Calculated properties

Formula & Space group & Case & Theory & Result \\
\hline
ZrTiH$_2$ & Pm & (001) in-plane biaxial strain of +1.5%, no out-of-plane cell relaxation & PBE & average distance from each atom to its closest neighbor 1.943 Å; minimum first-shell coordination distance d$_{min}$ of Zr 2.030 Å; longest center-to-vertex distance in the Zr coordination polyhedron 2.058 Å \\
TaNbW$_2$S$_8$ & Cmmm & shear strain of +1.5% between the [001] and [100] directions & LDA & average distance from each atom to its closest neighbor 2.364 Å; minimum first-shell coordination distance d$_{min}$ of W 2.292 Å; longest center-to-vertex distance in the W coordination polyhedron 2.438 Å \\
VAl & P$\bar{6}$m2 & constrained to the TiAl lattice & PBEsol & average distance from each atom to its closest neighbor 2.836 Å; avg. NN distance at the V site (12 neighbors) 2.842 Å \\
Sb2O3 & Fd-3m & +1% biaxial strain in the (001) plane, other dimensions held & r²SCAN+D3(BJ) & average distance from each atom to its closest neighbor 1.987 Å; minimum first-shell coordination distance d$_{min}$ of Sb 1.986 Å; longest center-to-vertex distance in the Sb coordination polyhedron 1.988 Å \\
CdMnTe$_2$ & Cm & shear strain of +0.75% between the [100] and [010] directions & PBEsol & average distance from each atom to its closest neighbor 2.704 Å; minimum first-shell coordination distance d$_{min}$ of Cd 2.790 Å; longest center-to-vertex distance in the Cd coordination polyhedron 2.812 Å \\
RbLi6BiO6 & R-3m & on the lattice of KLi6BiO6 & PBE & average distance from each atom to its closest neighbor 2.063 Å; avg. NN distance at the Rb site (24 neighbors) 3.083 Å \\
MoFe$_2$B$_4$ & Immm & uniaxial ε_[010] = -1.5%, ε$_⊥$ = 0 & PBEsol & average distance from each atom to its closest neighbor 1.932 Å; minimum first-shell coordination distance d$_{min}$ of B 1.781 Å; longest center-to-vertex distance in the B coordination polyhedron 2.050 Å \\
Nb3Ti2Si3 & P63/mcm & on the lattice of Zr3Ti2Si3 & r2SCAN & average distance from each atom to its closest neighbor 2.681 Å; avg. NN distance at the Nb site (15 neighbors) 3.134 Å \\